Simulation summary

Within DFT (r2SCAN), PaIr<sub>3</sub>B<sub>2</sub> (P6/mmm, hexagonal) is found to have a decomposition energy (negative if stable) of -37 meV/atom.
Within DFT (r2SCAN), 4H-silicon carbide(11-20) is found to have an ionisation potential from a semi-local functional of 6.07 eV and an electron affinity (semilocal DFT) of 3.48 eV. Measurements on SiC (4H, P63mc) find an electron affinity of 3.2 eV. Measurements on SiC (cubic, F-43m) find an ionisation energy of 7 eV (photoemission threshold).